DFT results

With HISS, we obtain for the (101) surface of tetragonal La3Cr2N6 (I4/mmm) (11.2 Å film) (remark: doubtful) a net spin moment of 0.3 Bohr magnetons per atom.
With hybrid DFT (HSE06), we obtain for the (10-10) surface of trigonal Pb2CdSe2Te (P-3m1) (11.1 Å film) a calculated band-gap energy of 1.2 eV.